Computed values

Within r2SCAN+rVV10, hexagonal BeWO4N2 in P63mc is found to have a magnetic moment of 0.0 μ_B/atom.
Within r2SCAN+U+rVV10, a (010)-oriented surface of monoclinic MoSiO5 in P2/c is found to have a γ_surf of 0.3 J/m^2.